formula, symmetry, system, method, result
Mn6B2Si, Immm, -1.6% biaxial strain in the (100) plane, DFT-r2SCAN, longest Mn bond length in the first coordination shell 2.674 Å; out-of-plane strain ε⊥ for the (100) orientation 1.262 %
Mg2MnSe3, Imm2, at 1 GPa, DFT-PBEsol, longest Mn bond length in the first coordination shell 2.503 Å; volume change -1.870 %
manganese dioxide, "Pnnm, #58", +1.5% biaxial strain parallel to (001), DFT-PBEsol, longest Mn bond length in the first coordination shell 1.902 Å; out-of-plane strain ε⊥ for the (001) orientation -1.030 %